Cl substituting for Te in a sheet of BiSbSe2Te (1 in 7) was studied in LDA, where its workfunction equals 4.85 eV.
The (100) surface of SrAu2As2 (P4/nmm) (film thickness 6.8 Å) was studied in revPBE+D3(BJ), where its workfunction equals 4.09 eV.
Within PBE, a two-dimensional (2D) nanosheet of hafnium pentatelluride (Cmcm) (1 layer thick) is found to have a workfunction of 4.39 eV.
Within PBEsol, the (010) surface of HfPdSi (Pnma) (film thickness 7.7 Å) is found to have a workfunction of 4.42 eV.
The (010) surface of Y2Mn2AlSb (Amm2) (3.9 Å film) was studied in PBEsol, where its workfunction equals 3.54 eV.
The (110) surface of PaSO (F-43m) (film thickness 10.5 Å) was studied in optB86b-vdW (remark: doubtful: the cells may differ in a second way, such as a distortion that only some of them made, so their differences needn't come from the stated change), where its workfunction equals 3.72 eV.
Measurements on VO2 (P21/c) find a work function of 4.81 eV. The (100) surface of rutile vanadium(IV) oxide (film thickness 6.8 Å) was studied in r2SCAN, where its workfunction equals 5.96 eV.
The (100) surface of Cu2Sb-type MnAlGe (P4/nmm) (3.8 Å film) was studied in LDA, where its workfunction equals 4.38 eV.